| Formula | Space group | Case | Functional | Remark | Result |
|---|---|---|---|---|---|
| monoclinic ZnCs4Te5 | No. 15 | - | r2SCAN+rVV10 | - | weighted surface energy γ̄ (Wulff shape) 0.28 J/m^2; fraction of the Wulff shape covered by the predominant {hkl} family 19 %; flatness of the crystal's equilibrium form 1.12; crystal elongation from the Wulff construction 1.06; Wadell sphericity of the Wulff polyhedron 0.94; formation energy of a 5-nanometer particle -0.883 eV per atom |
| Ba24LaO25 | R-3m | - | r2SCAN | - | mass density 6.04 g/cm^3; signed distance to the hull of all other phases (positive above) -2 meV/atom; atomisation energy per atom 5.26 eV per atom; N(EF) 0.10 per eV per atom |
| trigonal Pb2Hf2N | No. 164 | (0001)-oriented surface | r2SCAN | on (0001), next to Pb | energy barrier for dissociating gaseous H2 on the surface (r²SCAN) 2.19 eV; transition-state energy ETS for dissociative adsorption of H2 (r²SCAN) 2.19 eV; E_ads(dissociated H2, adjacent fragments, r2SCAN) 2.05 eV |
| triclinic HfSc7PdBi7Sr16O48 | No. 2 | (1-10)-oriented surface | r2SCAN | - | surface formation energy 1.18 J/m^2 |